With PBEsol ΔSCF on r2SCAN+rVV10 geometries, we obtain for an O atom (in C2H5OSb; bonded to C and Sb) of the adsorbed product of the step O-Sb(OEt)2* + H → O-Sb(OEt)* + EtOH (earlier: Sb(OEt)3 binds at O-H and loses OEt as EtOH) on α-cristobalite SiO2(101) with 4.9 Q³ silanols/nm² (adsorbate coverage of 0.61 per nm²) (remark: its lab check passed, but had no case like this; the product may have lower forms; less sure, as electrons probably drifted into a level that the hole pulls down) a core-level O 1s binding energy (from the vacuum level of the adsorbate-free surface, calibrated to one measured line) of 536.91 eV and a core-level O 1s binding-energy shift (relative to the substrate's own line) of -1.03 eV.

Calculations on a surface O atom (bonded to H and Zr, and to Si of the adsorbate; 0.4 Å above the adsorbate-free surface's top heavy atom) beside intact adsorbed SiF4 on monoclinic ZrO2(-111) hydroxylated to 4.5 bridged OH groups/nm² (adsorbate coverage of 0.75 per nm²) with r2SCAN ΔSCF on r2SCAN+rVV10 geometries (remark: its lab check passed, but had no case like this; a bond of the surface opens) yield a core-level O 1s binding energy (from the vacuum level of the adsorbate-free surface, calibrated to one measured line) of 537.30 eV, a core-level O 1s binding-energy shift (relative to the substrate's own line) of 2.64 eV, an initial-state part of the O 1s shift (relative to the substrate's own line) of 0.99 eV and a final-state (screening) part of the O 1s shift (relative to the substrate's own line) of 1.65 eV.

With PBEsol ΔSCF on r2SCAN+rVV10 geometries, we obtain for a surface O atom (bonded to 2 Al, and to C of the adsorbate; 0.2 Å above the adsorbate-free surface's top heavy atom) beside intact adsorbed COS on clean (0001) face of Al2O3 in the alpha phase (adsorbate coverage of 0.73 per nm²) (remark: its lab check passed, but had no case like this) a core-level O 1s binding energy (from the vacuum level of the adsorbate-free surface, calibrated to one measured line) of 538.23 eV and a core-level O 1s binding-energy shift (relative to the substrate's own line) of 2.77 eV.

With r2SCAN ΔSCF on r2SCAN+rVV10 geometries, we obtain for a surface O atom (bonded to H and 2 Ti; donating an H bond to N; level with the adsorbate-free surface's top heavy atom) beside the adsorbed product of the step NH3 → NH2* + H* (NH3 dissociates at a bond to H) on clean rutile TiO2(110) (adsorbate coverage of 0.87 per nm²) (remark: the product may have lower forms) a core-level O 1s binding energy (from the vacuum level of the adsorbate-free surface, calibrated to one measured line) of 536.90 eV, a core-level O 1s binding-energy shift (relative to the substrate's own line) of 0.84 eV, an initial-state part of the O 1s shift (relative to the substrate's own line) of -0.16 eV and a final-state (screening) part of the O 1s shift (relative to the substrate's own line) of 1.00 eV.

With HSE06 ΔSCF on r2SCAN+rVV10 geometries, we obtain for a surface O atom (bonded to H and Hf, and to Sn of the adsorbate; 0.1 Å below the adsorbate-free surface's top heavy atom; one of 2 alike) beside the adsorbed product of the step O-H* + Sn(NMe2)4 → O-Sn(NMe2)3* + HNMe2 on hydroxyl-covered m-HfO2(-111) with terminal OH at 2.3/nm², bridging OH at 2.3/nm² and H2O at 2.3/nm² (adsorbate coverage of 0.76 per nm²) (remark: its lab check passed, but had no case like this; the product may have lower forms) a core-level O 1s binding energy (from the vacuum level of the adsorbate-free surface, calibrated to one measured line) of 536.35 eV and a core-level O 1s binding-energy shift (relative to the substrate's own line) of 1.63 eV.

With r2SCAN ΔSCF on r2SCAN+rVV10 geometries, we obtain for a surface O atom (bonded to Ga and In, and to In of the adsorbate; 2.0 Å below the adsorbate-free surface's top heavy atom; one of 2 alike) beside the adsorbed product of the step O-InCl2* + H2O → O-InCl(OH)* + HCl (earlier: InCl3 monomer binds at O-H and loses Cl as HCl) on amorphous InGaZnO4 with 6.9 OH groups/nm² (adsorbate coverage of 0.86 per nm²) (remark: its lab check passed, but had no case like this; one small patch, and a learned potential made the glass; the surface is metastable, as it has a lower form; the product may have lower forms) a core-level O 1s binding energy (from the vacuum level of the adsorbate-free surface, calibrated to one measured line) of 535.01 eV, a core-level O 1s binding-energy shift (relative to the substrate's own line) of 0.47 eV, an initial-state part of the O 1s shift (relative to the substrate's own line) of 0.29 eV and a final-state (screening) part of the O 1s shift (relative to the substrate's own line) of 0.18 eV.

Calculations on an O atom (bonded to O, and to Co of the surface; one of 2 alike) of intact adsorbed O3 on bare Co(0001) (coverage 1.19 per nm²) with PBEsol ΔSCF on r2SCAN+rVV10 geometries (remark: at best metastable, as a reacted form is lower) yield a core-level O 1s binding energy (from the Fermi level, calibrated to one measured line) of 530.81 eV.

Calculations on a surface O atom (bonded to H and Zn; accepting an H bond from O; 0.7 Å above the adsorbate-free surface's top heavy atom) beside intact adsorbed H2S on hydroxylated wurtzite ZnO(0001), with 5.6 bridging OH per nm² (coverage 0.92 per nm²) with r2SCAN ΔSCF on r2SCAN+rVV10 geometries (remark: its lab check passed, but had no case like this; the slab has an unscreened polarization field; the slab's own field lowers the top's lines by roughly 0.2 eV against the substrate's; at best metastable, as a reacted form is lower; a bond of the surface opens) yield a core-level O 1s binding energy (from the vacuum level of the adsorbate-free surface, calibrated to one measured line) of 533.81 eV, a core-level O 1s binding-energy shift (relative to the substrate's own line) of 0.54 eV and an initial-state part of the O 1s shift (relative to the substrate's own line) of -0.67 eV.

With RPBE ΔSCF on r2SCAN+rVV10 geometries, we obtain for an O atom (in C4H10AlO; bonded to C and Al, and to W of the surface) of the adsorbed product of the step AlMe2(OiPr) → AlMe(OiPr)* + Me* on clean W(110) (adsorbate coverage of 0.88 per nm²) (remark: its lab check passed, but had no case like this; the product may have lower forms) a core-level O 1s binding energy (from the Fermi level, calibrated to one measured line) of 531.65 eV.

With PBEsol ΔSCF on r2SCAN geometries, we obtain for an O atom (bonded to 3 Ti at 1.99 to 2.36 Å and 1 Hf at 2.10 Å; 2.2 Å from the defect's centre; 1.2 Å outside the electrode's outer plane that the polarization points towards) at interstitial F (2.4 Å into the orthorhombic Hf0.5Zr0.5O2 from the electrode's outer plane that the polarization points towards) in a stack of orthorhombic Hf0.5Zr0.5O2 between TiN(111) electrodes with 5.6 more O per nm² (remark: atoms' shifts narrowly missed their lab check; one small model of the interface; the oxide has a head-to-head domain wall; the oxide's binding energies are probably too high) a core-level O 1s binding energy (from the Fermi level, calibrated to one measured line) of 531.26 eV.

Calculations on an O atom (in CHO2; bonded to C, and to Y of the surface) of reacted HCOOH (split into CHO2 (on Y) and H (on O)) on fluorinated bixbyite Y2O3(111) at a bridging F coverage of 3.1 nm⁻² (adsorbate coverage of 0.52 per nm²) with HSE06 ΔSCF on r2SCAN+rVV10 geometries (remark: its lab check passed, but had no case like this; other products may be lower) yield a core-level O 1s binding energy (from the vacuum level of the adsorbate-free surface, calibrated to one measured line) of 537.02 eV and a core-level O 1s binding-energy shift (relative to the substrate's own line) of 3.10 eV.

With RPBE ΔSCF on r2SCAN+rVV10 geometries, we obtain for an O atom (bonded to 4 Cu of the surface) of reacted N2O (split into N2 (on Cu) and O (on Cu)) on bare Cu(100) (coverage 0.99 per nm²) (remark: other products may be lower) a core-level O 1s binding energy (from the Fermi level, calibrated to one measured line) of 529.37 eV.

With RPBE ΔSCF on r2SCAN+rVV10 geometries, we obtain for an O atom (in C3H7O; bonded to C, and to Ti of the surface) of the adsorbed product of the step Ti(OiPr)4 → Ti(OiPr)3* + OiPr* on bare TiN(100) (coverage 0.86 per nm²) (remark: its lab check passed, but had no case like this; not fully relaxed in its magnetic state; the product may have lower forms; the hole is probably overscreened in this small cell) a core-level O 1s binding energy (from the Fermi level, calibrated to one measured line) of 531.20 eV.

With HSE06 ΔSCF on r2SCAN+rVV10 geometries, we obtain for a surface O atom (bonded to 2 Ta, and to Hf of the adsorbate; 1.9 Å below the adsorbate-free surface's top heavy atom; one of 2 alike) beside the adsorbed product of the step O-Hf(C5H5)(NMe2)2* + H2O → O-Hf(C5H5)(NMe2)(OH)* + HNMe2 (earlier: HfCp(NMe2)3 binds at O-H and loses NMe2 as HNMe2) on amorphous Ta2O5 with 4.7 OH groups/nm² (adsorbate coverage of 0.79 per nm²) (remark: its lab check passed, but had no case like this; one small patch, and a learned potential made the glass; the surface is metastable, as it has a lower form; the product may have lower forms) a core-level O 1s binding energy (from the vacuum level of the adsorbate-free surface, calibrated to one measured line) of 535.45 eV and a core-level O 1s binding-energy shift (relative to the substrate's own line) of 0.13 eV.

Calculations on a surface O atom (bonded to H and In, and to Hf of the adsorbate; 0.5 Å above the adsorbate-free surface's top heavy atom) beside reacted Hf(NEtMe)4 (turned into C12H33HfN4 (with H from the slab, on O)) on hydroxylated (111) surface of bixbyite-type In2O3 with a bridging OH coverage of 3.4 nm⁻² (adsorbate coverage of 0.56 per nm²) with HSE06 ΔSCF on r2SCAN+rVV10 geometries (remark: its lab check passed, but had no case like this; other products may be lower) yield a core-level O 1s binding energy (from the vacuum level of the adsorbate-free surface, calibrated to one measured line) of 535.86 eV and a core-level O 1s binding-energy shift (relative to the substrate's own line) of 2.04 eV.

With RPBE ΔSCF on r2SCAN+rVV10 geometries, we obtain for an O atom (in OH; bonded to H, and to Pt of the surface; accepting an H bond from O) of reacted H2O2 (split into 2 × OH (on Pt)) on clean Pt(111) (adsorbate coverage of 0.94 per nm²) (remark: other products may be lower) a core-level O 1s binding energy (from the Fermi level, calibrated to one measured line) of 529.97 eV.

With HSE06 ΔSCF on r2SCAN+rVV10 geometries, we obtain for an O atom (bonded to H and C; donating an H bond to N) of intact adsorbed HCOOH on clean (10-10) surface of GaN (adsorbate coverage of 1.01 per nm²) (remark: its lab check passed, but had no case like this; at best metastable, as a reacted form is lower) a core-level O 1s binding energy (from the vacuum level of the adsorbate-free surface, calibrated to one measured line) of 536.82 eV.

With PBEsol ΔSCF on r2SCAN+rVV10 geometries, we obtain for a surface O atom (bonded to H and Al; accepting an H bond from O; level with the adsorbate-free surface's top heavy atom; one of 2 alike) beside reacted Hf(NMe2)4 (turned into C8H26HfN4 (with H2 from the slab, on O)) on AlN(0001) slab with a mixed top termination of 75% Al–OH and 25% Al–H2O (adsorbate coverage of 1.00 per nm²) (remark: its lab check passed, but had no case like this; the slab has an unscreened polarization field; the surface is metastable, as it has a lower form; the slab's own field lowers the top's lines by roughly 0.55 eV against the substrate's; other products may be lower) a core-level O 1s binding energy (from the vacuum level of the adsorbate-free surface, calibrated to one measured line) of 535.93 eV.